formula & symmetry & case & functional & remark & solute–vacancy binding enthalpy at 0 K (positive when the pair is bound) [eV] \\
\hline
MoC & P$\bar{6}$m2 & zinc diffusing by the vacancy mechanism, substitutional on the C site, paired with V_C & r²SCAN & not checked against measurements & 0.36 \\
V$_2$AlC & P6$_3$/mmc & sodium diffusing by the vacancy mechanism, substitutional on the Al site, paired with V_Al & PBEsol on r2SCAN geometries & not checked against measurements & -0.07 \\